DFT results

Compound & Symmetry & System & Theory & Substitution energy [eV] \\
\hline
orthorhombic CuBSSe & #24 & Al$_{\mathrm{B}}$, on 1 of 10 sublattice sites & SevenNet-0+D3(BJ) (machine-learned potential) & -1.18 \\